Calculated properties

r2SCAN+rVV10 gives the reaction SiH2* → SiH* + H* (decomposition of an adsorbed fragment; the group's H moves to a surface Ge atom that is bonded to its site) bridging neighbouring atoms of two dimers in one row (Ge and Ge) on clean Ge(001)-(2×1) apart from the reaction site (2.56 nm² surface cell) a formed H-Ge bond length in the final state (FS) of 1.54 angstrom.